DFT results

crystal, system, functional, remark, IR intensity per cell with the field normal to the surface [km/mol]
amorphous InGaZnO4 with 6.9 OH per nm², "band of the O-H stretch of OH bonded to Ga and In (one mode per cell) at the reacting site after the step O-SiH2(NHtBu)* + H2O → O-SiH2(OH)* + tBuNH2 (earlier: SiH2(NHtBu)2 binds at O-H and loses NHtBu as tBuNH2), 1.2 nm² cell", rev-vdW-DF2, "not checked against measurements; one small patch, and a learned potential made the glass; the product may have lower forms", 17
β-Si3N4(0001) with 6.0 NH2 and 6.0 NH per nm², "band of the wag of NH2 bonded to Hf and Si (the 2nd highest in wavenumber of 3 such; one mode per cell) at the reacting site before the step N-H* + N-HfCl3* → (N)2HfCl2* + HCl (earlier: HfCl4 binds at N-H and loses Cl as HCl), 1.5 nm² cell", GGA-PBEsol, not checked against measurements, 2.3